Calculated properties

Compound & Symmetry & Case & Method & Remark & Result \\
\hline
Ba2IrO4 & #139 & Co as a dilute alloying solute & DFT (r2SCAN) & it replaces Ir & solution energy E_sol at solute saturation -0.39 eV; volume change of the host lattice 0.8 Å³ per solute atom; impurity moment μ_imp 2.8 μ_B \\
perovskite IrO3Sr & - & Si as a dilute alloying solute & DFT (r2SCAN) & it replaces Ir & solution energy E_sol at solute saturation 2.27 eV; volume change of the host lattice -11.7 Å³ per solute atom \\
orthorhombic Cu2GeSe3 & Imm2 & dilute Cr solute & DFT (r2SCAN) & it replaces Ge & solution energy E_sol at solute saturation 0.82 eV; volume change of the host lattice -4.0 Å³ per solute atom; impurity moment μ_imp 3.0 μ_B \\
Cr23C6-type B6Co23 & - & Cu as a dilute alloying solute & DFT (r2SCAN) & it replaces Co & solution energy E_sol at solute saturation 0.07 eV; volume change of the host lattice 0.2 Å³ per solute atom \\
C49 Si2Zr & - & Hf as a dilute alloying solute & DFT (r2SCAN) & it replaces Zr & solution energy E_sol at solute saturation 0.03 eV; volume change of the host lattice -1.4 Å³ per solute atom \\
hexagonal Mn3Sn & #194 & Zn as a dilute alloying solute & DFT (r2SCAN) & it replaces Mn & solution energy E_sol at solute saturation 0.37 eV; volume change of the host lattice -0.2 Å³ per solute atom \\
hexagonal Mn3Ge & P63/mmc & dilute Ru solute & DFT (r2SCAN) & it replaces Mn & solution energy E_sol at solute saturation -0.05 eV; volume change of the host lattice 4.0 Å³ per solute atom; impurity moment μ_imp 0.1 μ_B \\
C15 LaNi2 & Fd-3m & dilute Mn solute & DFT (r2SCAN) & it replaces La & solution energy E_sol at solute saturation 0.28 eV; volume change of the host lattice -11.5 Å³ per solute atom; impurity moment μ_imp 4.3 μ_B \\
cubic NV & - & Bi as a dilute alloying solute & DFT (r2SCAN) & it replaces V & solution energy E_sol at solute saturation 6.77 eV; volume change of the host lattice 15.7 Å³ per solute atom \\
CuPZr4 & #124 & Sc as a dilute alloying solute & DFT (r2SCAN) & it replaces Zr & solution energy E_sol at solute saturation 0.41 eV; volume change of the host lattice 0.5 Å³ per solute atom \\
SeSiZr & #129 & Mn as a dilute alloying solute & DFT (r2SCAN) & it replaces Zr & solution energy E_sol at solute saturation 1.20 eV; volume change of the host lattice -2.1 Å³ per solute atom; impurity moment μ_imp 3.9 μ_B \\
Si3V5 & #140 & Ga as a dilute alloying solute & DFT (r2SCAN) & it replaces Si & solution energy E_sol at solute saturation 0.13 eV; volume change of the host lattice 2.3 Å³ per solute atom \\
stannite-type Cu2HgS4Sn & - & Ga as a dilute alloying solute & DFT (r2SCAN) & it replaces Sn & solution energy E_sol at solute saturation 0.22 eV; volume change of the host lattice -11.4 Å³ per solute atom \\
τ-phase B6Co21U2 & - & Al as a dilute alloying solute & DFT (r2SCAN) & it replaces Co & solution energy E_sol at solute saturation 0.04 eV; volume change of the host lattice 1.4 Å³ per solute atom \\
BaNi2Si & #59 & Se as a dilute alloying solute & DFT (r2SCAN) & it replaces Si & solution energy E_sol at solute saturation 3.01 eV; volume change of the host lattice 2.5 Å³ per solute atom \\
Ge3Sc5 & #193 & Cr as a dilute alloying solute & DFT (r2SCAN) & it replaces Sc & solution energy E_sol at solute saturation 0.70 eV; volume change of the host lattice -6.9 Å³ per solute atom; impurity moment μ_imp 3.5 μ_B \\